Computed values

compound	symmetry	case	theory	remark	ΔEf [eV per atom]	experiment
ordered Na₀.₇₅Li₀.₂₅H₂OCl	C2/m	-	LDA	doubtful: it includes the strain energy of another functional's geometry	-1.5	-
In4Ga2TeSe5	Cm	sheet, 1 layer	r2SCAN+D3(BJ)	-	-0.5	-
Sn5Si3	P-43m	-	PW91	-	0.1	-
Na2TaNbO6	P4/m	-	MACE-MPA-0+D3(BJ) (machine-learned potential)	-	-2.7	-
GaCuAsCl	Cc	-	GGA-PBE	-	-0.3	-
NbScSe₂Te₂	Pmn2₁	-	PBE+D3(BJ)	-	-0.8	-
ordered Ga₀.₅Al₀.₅P	P3m1	-	LDA	-	-0.5	-
GaAl₅N₆	P31m	-	PW91	doubtful: it includes the strain energy of another functional's geometry	-1.3	-
GaYSc₈N₁₀	P2/m	-	GGA-PBEsol	-	-1.8	-
GeBiSbTe₄	R3m	2D sheet, number of layers: 1	LAK	doubtful: it includes the strain energy of another functional's geometry	0.0	-
NiPdSi	P3m1	-	GGA-PBEsol	-	-0.5	-
ordered Sn₀.₅Si₀.₅S₀.₅Te₀.₇₅Se₀.₇₅	-	2D sheet	GGA-PBE	doubtful: it includes the strain energy of another functional's geometry	-0.2	-
AgNaK₄Cl₆	Cmmm	-	PET-OMat-S (machine-learned potential)	-	-1.8	-
Ga₂In₄P₃As₃	Cm	-	LDA	-	-0.2	-
Te₃Se₅	Pm3̄m	-	SevenNet-l3i5 (machine-learned potential)	-	0.1	-
β-GaS	P63/mmc	sheet, 1 layer	PBE+D3(BJ)	-	-0.7	-
PdPtSi	P6̄2m	-	r²SCAN	doubtful: it includes the strain energy of another functional's geometry	-0.7	-
WMo₂NbSe₈	Pmm2	-	rVV10	-	-0.6	-
WSSe	P3̄m1	2D sheet, number of layers: 1	GGA-PBE	doubtful: it includes the strain energy of another functional's geometry	-0.7	-
ZrHfSeO₅	-	2D sheet	LDA	-	-2.7	-
GaSBr	Pmmn	-	MS2	doubtful: it includes the strain energy of another functional's geometry	-0.7	-
HfO2	P42/nmc	-	LDA	-	-3.9	HfO2 (phase not stated): formation enthalpy -271.1 kcal/mol (298 K)
ordered Sb₂Se₀.₅Te₂.₅	C2/m	-	r²SCAN	doubtful: it includes the strain energy of another functional's geometry	-0.2	-
GaP	-	-	LAK	doubtful: it includes the strain energy of another functional's geometry	-0.6	formation enthalpy -102.5 kJ/mol, or -0.5312 eV/atom (zincblende, 300 K)
ordered In₀.₂₅Ga₀.₇₅Sb	P4̄3m	-	GGA-PBEsol	-	-0.1	-
Pd₃Ti₂Si₂	R3m	-	PW91	doubtful: it includes the strain energy of another functional's geometry	-0.6	-
BNbS₄	I4₁/amd	-	LDA	doubtful: it includes the strain energy of another functional's geometry	-0.8	-
Li₄GeS₄	Cmcm	-	GGA-PBE	-	-1.0	-
HfTiN2	P2/m	-	PET-OMat-S (machine-learned potential)	-	-1.8	-
Ca₂Si₃C	R32	-	GGA-PBEsol	doubtful: it includes the strain energy of another functional's geometry	-0.1	-
Al₂InSb₃	P3m1	-	GGA-PBE	-	-0.1	-
RbAgHfTe3	P21/m	-	LAK	doubtful: it includes the strain energy of another functional's geometry	-0.8	-